Calculations on CaNi3Sb2 [C2/m] with r²SCAN yield a volume of 19 Å³/atom.

With PBEsol, we obtain for Al3B2P5 [Imm2] a volume of 16 Å³/atom.

Calculations on ordered Cd0.5Hg0.5S [R-3m] with PBEsol yield a volume of 26 Å³/atom.

Calculations on Mg5NiPd4 [P4/mmm] with r²SCAN yield a volume of 15 Å³/atom.

Calculations on TiV3 [Cmcm] with r²SCAN yield a volume of 14 Å³/atom.

Calculations on AuCrTe2 [R-3m] with r²SCAN yield a volume of 28 Å³/atom.

With PET-MAD-S 1.6 (machine-learned potential), we obtain for Nb2Ru5Ta [Pbam] a volume of 15 Å³/atom.

With r2SCAN+D3(BJ), we obtain for N6RuTi3Zr2 [C2/m] a volume of 10 Å³/atom.

With r²SCAN, we obtain for Zn3Zr2 [Cmcm] a volume of 18 Å³/atom.

Calculations on BaSr3Zr2S4Te4 [Amm2] with r²SCAN yield a volume of 30 Å³/atom.

With r²SCAN, we obtain for AgAs2LiRa [I-4m2] a volume of 24 Å³/atom.

Calculations on Eu2O5Ti2 [P4/mmm] with MACE-MPA-0 (machine-learned potential) yield a volume of 13 Å³/atom.

Calculations on Ti5V3Cr16 [P-43m] with MACE-MPA-0 (machine-learned potential) yield a volume of 13 Å³/atom.

Calculations on Sc4CP2 [Pbam] with r²SCAN yield a volume of 18 Å³/atom.

With PET-OMat-S (machine-learned potential), we obtain for CuSe2Y [P2/m] a volume of 23 Å³/atom.

With r²SCAN, we obtain for Cd2InNaS4 [I-42m] a volume of 26 Å³/atom.

Calculations on CdMgS3Zn [P63mc] with HSE06 yield a volume of 23 Å³/atom.

Calculations on Ag2Au4Cd3 [C2/m] with r²SCAN yield a volume of 18 Å³/atom.

With r2SCAN+SOC, we obtain for RhCu3 [I4/mmm] a volume of 12 Å³/atom.

Calculations on Sr8SnPbO12 [R-3] with MS2 yield a volume of 16 Å³/atom.

Calculations on AlCu4Pt3 [R3m] with r²SCAN yield a volume of 14 Å³/atom.

With PET-MAD-S 1.6+D3(BJ) (machine-learned potential), we obtain for LiYI2Br2 [P2/m] a volume of 33 Å³/atom.

Calculations on ordered Ba0.5Sr0.5NiPb3 [Amm2] with HSE06 yield a volume of 28 Å³/atom.

Calculations on AgS2Tl [C2/m] with r2SCAN-L yield a volume of 21 Å³/atom.

Calculations on S3Sr [Aea2] with r²SCAN yield a volume of 25 Å³/atom.

With BEEF-vdW, we obtain for InHf5N4 [C2/m] a volume of 14 Å³/atom.

With r2SCAN+D4, we obtain for Cs2KRbAs6 [Fmm2] a volume of 37 Å³/atom.

Calculations on ordered Ba0.5Ca1.5LaN2 [Pm] with rev-vdW-DF2 yield a volume of 23 Å³/atom.

With HSE06+D3, we obtain for AsSbTe3 [Pnma] a volume of 31 Å³/atom.

With r²SCAN, we obtain for InGa6P4Sb3 [Cm] a volume of 24 Å³/atom.

Calculations on NiPdSn2 [P4mm] with PET-OMat-S (machine-learned potential) yield a volume of 18 Å³/atom.

With BEEF-vdW, we obtain for ordered VMoSi3.5Ge0.5 [Cm] a volume of 13 Å³/atom.